We ran r²SCAN with HSE06 band edges on W on Ta's site in Ta9VO25 in I-4 (site 2a at 0 0 0) (remark: further charges may be stable) and found that its number of unpaired electrons per defect of charge +1 is 0.00 and its number of unpaired electrons per defect of charge 0 is 1.
We ran r²SCAN with HSE06 band edges on a substitutional Ca impurity at the K site (Ca_K) in alpha-potassium hydrogen fluoride (remark: further charges may be stable) and found that its number of unpaired electrons per defect of charge +1 is 0.00 and its number of unpaired electrons per defect of charge 0 is 1.